DFT results

## AuKRbAs [P2<sub>1</sub>/m, no. 11]
r²SCAN results
min. NN distance for Au: 2.504 Å